According to LAK on r2SCAN geometries, an O atom (bonded to 1 In, 1 Ga and 1 Zn; to 2 In, 1 Ga and 1 Zn without the defect; 2.98 Å from the defect) at an O vacancy (charge 0; the missing O was bonded to 1 In, 1 Ga and 2 Zn; nearest metals Zn at 2.1 Å, Ga at 2.2 Å, In at 2.3 Å, Zn at 2.4 Å and Zn at 3.0 Å) in low-density non-crystalline InGaZnO$_4$ (mass density 4.75 g/cm³) (remark: such values missed their lab check; a learned potential made the glass; the sign means little, as η is near 1) has a quadrupole coupling C_Q of ¹⁷O of 3.46 MHz.